{"compound": "V_O defect in the vicinity of the interface between Al2O3 and the In-terminated (001) surface of InAs", "system": "0.4 Å into the amorphous Al2O3 from interface 1, the upper cation-terminated (001) face of InAs against Al2O3", "method": "TASK", "remark": "one site in one model; a metastable level in HSE06; includes a wider rearrangement of the stack; a lower structure may be missing; the same calculation in HSE06 missed its lab check", "transition level above valence band of InAs (+2/+1) [eV]": 0.44}
{"compound": "As_In near the HfO2/In-terminated InAs(001) interface", "system": "6.7 Å into the InAs from interface 2, the lower cation-terminated (001) face of InAs against HfO2, at a site bonded to 4 As", "method": "r2SCAN", "remark": "one site in one model; one charge is only metastable; the same calculation in HSE06 missed its lab check", "transition level above valence band of InAs (+2/+1) [eV]": 0.06, "transition level above valence band of InAs (+1/0) [eV]": 0.36}